an O vacancy with added N near the interface of amorphous Al2O3 on amorphous InGaZn4O7, 0.1 Å into the amorphous Al2O3 from interface 1
functional: TASK
remark: one site in one model; a metastable level in HSE06; the glass itself may hold the carrier; the same calculation in HSE06 missed its lab check
+1/0 CTL referenced to the VBM of amorphous InGaZn4O7: 0.83 eV
0/-1 CTL referenced to the VBM of amorphous InGaZn4O7: 0.47 eV

O-vacancy complex with 2 N in place of 2 neighboring O, near the interface between amorphous HfO2 and the amorphous InGaZn4O7 beneath it, z = 0.6 Å into amorphous InGaZn4O7, with z = 0 at interface 1
functional: HISS
remark: one site in one model; the glass itself may hold the carrier; the defect moves or rebonds away from this site; includes a wider rearrangement of the stack; the same calculation in HSE06 missed its lab check
+2/0 CTL referenced to the VBM of amorphous InGaZn4O7: 2.91 eV